First-principles data

[isotropic Eliashberg theory in r2SCAN] LaCd3 (space group Fm-3m): isotropic Eliashberg Tc (r2SCAN) = 0.2 K
[isotropic Eliashberg theory in r2SCAN] ZrBeSi (space group P6_3/mmc): isotropic Eliashberg Tc (r2SCAN) = 0.0 K